compound, method, remark, result
tetragonal Pd4Se(001) grown on monoclinic NbTe2(20-1), r2SCAN+rVV10, -, work of separation 1.70 J m⁻²; minimum distance across the interface d_min 2.49 Å; work function of Pd4Se minus that of NbTe2 -0.31 eV
body-centered tetragonal Pa(110) grown on monoclinic Ga2O3(100), r2SCAN+rVV10, this method failed a lab check: work of separation, work of separation 1.81 J m⁻²
CuAu(101)/Mo-terminated MoB2(0001) stack, r2SCAN+rVV10, -, work of separation 3.52 J m⁻²; Young–Dupré contact angle 0 °; equilibrium interface separation deq 2.25 Å
bilayer TaRuSe4, r2SCAN+rVV10, this method failed a lab check: work of separation, work of separation 0.36 J m⁻²